1. orthorhombic SnSiO4 in Cmmm, (010) face, film 9.7 angstroms in thickness: LAK electron affinity (EA) 5.32 eV
2. rhombohedral MgCdSSe in R3m, (11-20) face, film 8.3 angstroms in thickness: PBEsol γ_surf 0.46 J m-2
3. Li2SiO3 in Cmc21, (110) surface, 4.7 Å film: HSE06@PBE ionization energy 6.91 eV
4. wurtzite InP, (10-10) face, film 14.3 angstroms in thickness: r2SCAN ionization energy 5.30 eV; vs measured: InP (F-43m): ionisation energy 5.7 eV (photoemission threshold)
5. cubic BaMg4La in F-43m: PBEsol density of states N(E) averaged over approximately EF ± 0.4 eV 0.934 states/eV per atom
6. body-centered cubic Au: PBE cell parameter a 3.298 Å
7. tetragonal YSc2N3 in I4/mmm, (110) face, film 6.9 angstroms in thickness: HSE06 calculated band gap Eg 1.11 eV
8. Mo4Se3Te5 in Pm, Bi substituting for Mo (site 3 of 4), 1 in 8: rVV10 density of states N(E) averaged over approximately EF ± 0.4 eV 0.461 states/eV per atom
9. GaAl in R-3m, (10-10) surface, 10.0 Å film: RPBE (remark: doubtful) density of states N(E) averaged over approximately EF ± 0.2 eV 0.388 states/eV per atom
10. MgO, (001) slab, ~8 Å thick, outermost Mg replaced by Cd: HSE06@PBE ionization energy 3.95 eV
11. orthorhombic InB2Sb3 in Imm2, (100) face, film 3.9 angstroms in thickness: PBE γ_surf 0.44 J m-2
12. rhombohedral C3Si in R3m, (11-20) face, film 7.1 angstroms in thickness: PW91 (remark: doubtful: it includes the strain energy of another functional's geometry) γ_surf 2.33 J m-2